DFT results

Task: estimate the DFT-HSE06 result for Ni-site Ag (Ag_Ni) in Ni₆Ca₂GeC in R-3m (1-in-24 replacement).
Answer: density of states within about 0.4 eV of the Fermi energy 0.364 states/eV per atom

Task: estimate the DFT-r2SCAN result for a (001) slab of PtSrGe in P2₁3 (slab thickness = 9.9 Å).
Answer: density of states within about 0.2 eV of the Fermi energy 0.467 states/eV per atom

Q: What does HSE03 give for a neutral Ni vacancy (V_Ni) (next to 2 Ni, 2 Pd and 6 Si) in Ni₇PdGe₂Si₆ in Pm (32-atom supercell)?
A: The density of states within about 0.4 eV of the Fermi energy is 0.244 states/eV per atom.

Q: What does SG4 give for a (110) slab of BiZr₂Sc in Cmcm (slab thickness = 8.3 Å)?
A: The density of states within about 0.2 eV of the Fermi energy is 1.343 states/eV per atom.

Q: What does HSEsol give for a (11-20) slab of Al₃Cu₃Ni in R3m (slab thickness = 6.7 Å) (remark: doubtful: it includes the strain energy of another functional's geometry)?
A: The surface energy σ is 1.6 J m⁻².

Q: What does DFT-HSE06 give for a (100) slab of ZnHg₄S₅ in I-4m2 (slab thickness = 6.1 Å)?
A: The theoretical VBM–CBM gap is 1.9 eV.

Q: What does DFT-HSE06 give for a (100) slab of SrTeF₆ in C2/m (slab thickness = 13.4 Å)?
A: The theoretical direct band gap is 5.726 eV.

Q: What does DFT-r2SCAN give for S substituting for O in Cs3IrO4 in I4/mmm (1 in 16)?
A: The unit cell dimension a is 6.944 Å, the c lattice constant is 7.976 Å, the d_avg (doped site to nearest atom) is 2.308 Å and the atomic volume change ΔΩ/Ω0 is 4.968 %.

Q: What does PET-OMAD-S (machine-learned potential) give for Zn₃Cd₃S₂Te₂Se₂ in Pm?
A: The bulk modulus B is 54 GPa.

Task: estimate the HISS result for Al₃Ni₂PtCo₂ in Cmmm.
Answer: density of states within about 0.4 eV of the Fermi energy 0.332 states/eV per atom

Task: estimate the HSE06+D3(BJ) result for a nanosheet of In₂Sb₄Se₄Te₅ in Cm (number of layers: 1).
Answer: theoretical direct band gap 1.049 eV

Task: estimate the r2SCAN+D3(BJ) result for CuV2F12 in P-1.
Answer: formation energy from the elements -2.7 eV per atom

Task: estimate the PET-OMat-S (machine-learned potential) result for a neutral C vacancy (next to 4 Mo, 1 Ta and 1 W) in TaW2Mo3C3 in Cm (27-atom cell, from the pure elements).
Answer: E_form 1.1 eV

Q: What does DFT-r2SCAN give for Au-site In (In_Au) in Au₂MgSrGe₂ in C2/m (1-in-8 replacement)?
A: The density of states within about 0.4 eV of the Fermi energy is 0.372 states/eV per atom.

Q: What does DFT-r2SCAN give for a (11-20) slab of SnAg₆Mg₈ in R-3 (slab thickness = 8.0 Å) (remark: doubtful)?
A: The density of states within about 0.2 eV of the Fermi energy is 0.323 states/eV per atom.

Q: What does DFT-r2SCAN give for B-site Al (Al_B) in MnB₂TiO₆ in R-3 (12.5% Al-doped)?
A: The net μ_spin per cell is 20 Bohr magnetons and the highest spin moment of any atom is 4.368 Bohr magnetons.

Task: estimate the DFT-PBEsol result for Nb₈As₃P₅ in Cmm2.
Answer: density of states within about 0.4 eV of the Fermi energy 0.268 states/eV per atom

Task: estimate the r2SCAN-L result for Ag₃Pt₃Te₈ in R-3m.
Answer: density of states within about 0.4 eV of the Fermi energy 0.528 states/eV per atom

Task: estimate the r2SCAN+SOC result for Nb₃Te₄ in P6₃/m.
Answer: density of states within about 0.4 eV of the Fermi energy 0.406 states/eV per atom

Q: What does rVV10 give for Zr substituting for In (3-fold site) in In3Se4 in R-3m (1 in 12)?
A: The density of states within about 0.4 eV of the Fermi energy is 0.271 states/eV per atom.

Q: What does DFT-PBEsol give for a (10-10) slab of PdCo in P-3m1 (slab thickness = 4.6 Å)?
A: The net magnetic moment μ is 1.0 μB/atom.

Q: What does DFT (LDA) give for Ga-site Ge (Ge_Ga) in Ga₂InZr₂ in P4/mbm (1-in-12 replacement)?
A: The density of states within about 0.4 eV of the Fermi energy is 0.526 states/eV per atom.

Q: What does DFT-r2SCAN give for PdMnO₄ in P2₁/c?
A: The unit cell dimension a is 5.430 Å, the unit-cell parameter b is 4.364 Å and the c lattice constant is 5.412 Å.

Task: estimate the DFT (LDA) result for RuCoZr₂Si₂ in C2/m (remark: doubtful: it includes the strain energy of another functional's geometry).
Answer: ΔE_mix vs. Cmcm ZrCoSi and Cmcm ZrRuSi -9.821 meV/atom

Q: What does DFT-r2SCAN give for Ru substituting for Ir in Ir3In7 in Im-3m (1 in 12) (remark: doubtful: the k-mesh, or the interpolation on it, may be too coarse)?
A: The mean distance between the dopant and its 9 nearest neighbours is 2.760 Å and the atomic volume change ΔΩ/Ω0 is -0.475 %.

Task: estimate the HSE12s result for a (10-10) slab of ZnAgHf in P-62m (slab thickness = 20.1 Å).
Answer: electron work function 4.1 eV

Task: estimate the MACE-MPA-0 (machine-learned potential) result for Si-site Cu (Cu_Si) in orthorhombic Co₂Si (1-in-8 replacement).
Answer: ΔE_sub 2.5 eV

Q: What does MS-PBEl give for Ba4ZnO in Cmcm?
A: The density of states within about 0.4 eV of the Fermi energy is 0.934 states/eV per atom.

Task: estimate the DFT-r2SCAN result for a (100) slab of Ga₅PAs₂Sb₂ in I-4m2 (slab thickness = 8.2 Å).
Answer: theoretical direct band gap 0.805 eV

Q: What does DFT-r2SCAN give for a nanosheet of Mo₂NbSSe₅?
A: The electron work function is 5.6 eV.

Q: What does r2SCAN+SOC give for N-site S (S_N) in TaTi₃N in Pm-3m (1-in-8 replacement)?
A: The density of states within about 0.4 eV of the Fermi energy is 0.598 states/eV per atom.

Task: estimate the DFT-HSE06 result for a (010) slab of ZnHgS₂ in Pmc2₁ (slab thickness = 13.8 Å).
Answer: surface energy σ 0.2 J m⁻²